Calculated properties

Crystal	Space group	System	Functional	Result	expt.
Ru₉Rh	P6̄m2	+1.2% biaxial strain in the (0001) plane	PBEsol	volume per atom 14 A^3/atom	-
CaPbNb₂O₆	Amm2	-4.5% uniaxial strain along [100]	PBEsol	electronic DOS in a window of about ±0.2 eV centered on the Fermi energy 0.320 states/eV per atom; elastic strain energy 29.91 meV per atom; σ (uniaxial, tension positive) -17.86 GPa	-
zinc-blende InP	F-43m	+1.2% biaxial strain in the (001) plane	RPBE	theoretical E_g 0.6 eV	unstrained InP (F-43m): band gap = 1.35 eV (300 K)
Cs₂PtC₂	P3̄m1	-	r2SCAN+rVV10	enthalpy of formation -0.2 eV atom⁻¹	-
MoSe2	-	sheet	revPBE	E_vac − E_CBM 3.9 eV	-
L12 ScPt₃	Pm3̄m	-	PBEsol	electronic DOS in a window of about ±0.2 eV centered on the Fermi energy 0.675 states/eV per atom; mean Fermi velocity ⟨v_F⟩ 3.906 10⁵ m/s	-
ScCu₂GaO₄	P3̄m1	-	r²SCAN	G_Hill 54.12 GPa; Hill-averaged Young's modulus 145.8 GPa; single-crystal elastic constant C11 227.2 GPa; single-crystal elastic constant C12 84.92 GPa; single-crystal elastic constant C13 107.4 GPa	-
Cs₂Pb₂Br₅I	Cmmm	+1.6% biaxial strain in the (010) plane	PBE	theoretical minimum direct energy gap 1.550 eV	-